Crystal, Space group, Case, experimental value, Functional, Result
tetragonal TiTaCo₆, P4/mmm, -, -, PBE, DOS near EF (about ±0.2 eV) 1.145 states/eV per atom
La5Sn3, P63/mcm, -, -, revPBE, formation energy from the elements -0.69 eV/atom
tetragonal Ca₈Sb₄OH₂, I4/mmm, -, -, MACE-MPA-0 (machine-learned potential), stiffness matrix element C44 24.20 GPa
trigonal ZrTi₂W₃N₆, P3m1, -, -, PET-OMAD-S (machine-learned potential), VRH shear modulus G 195.8 GPa; modulus of elasticity (Hill average) 485.1 GPa; stiffness matrix element C11 514.7 GPa; stiffness matrix element C12 164.8 GPa; stiffness matrix element C13 202.8 GPa; stiffness matrix element C33 641.7 GPa
trigonal In₂CS, P3m1, -, -, MACE-MPA-0 (machine-learned potential), formation energy from the elements 0.29 eV/atom
ZrNBr, -, free-standing 2D crystal, -, PBEsol, EA 4.57 eV
2H-SiC, -, -2% equibiaxial strain in (112̄0), -, MEAM (force field), strain energy per atom 13.81 meV/atom; mean in-plane normal stress in the tension-positive convention -10.86 GPa
tetragonal Rb₄SrSe₂F₂, P4/mmm, -, -, PET-MAD-S 1.6+D3(BJ) (machine-learned potential), bulk modulus K 13 GPa
hexagonal AgAu₃InBi, P6̄m2, -, -, PBE, crystallographic density Dx 13.23 g/cm³; average nearest-neighbor distance ⟨dNN⟩ 2.878 angstrom; a-axis lattice constant 5.032 angstrom; unit-cell parameter c 5.851 angstrom; Au-site bond distance averaged over the first neighbor shell 3.067 angstrom
trigonal SnZn₂Se₂Te, P3̄m1, -, -, SevenNet-l3i5 (machine-learned potential), V/N 23.4 Å3/atom
1T-HfS₂, -, -1% equibiaxial strain in (0001), "unstrained HfS2 (CdI2 type, P-3m1): electronic permittivity 5.3 (in the basal plane, 298 K, infrared reflectance); unstrained HfS2 (P-3m1): refractive index 2.49", PBE+D3(BJ), lowest optical phonon frequency at Γ (imaginary shown as negative) 153.7 cm^-1; mean clamped-ion dielectric constant 9.377; direction-averaged n(0) 3.062
orthorhombic Cr₂Te₂O₉, Fdd2, -, -, PBE+U, formation energy from the elements -1.58 eV/atom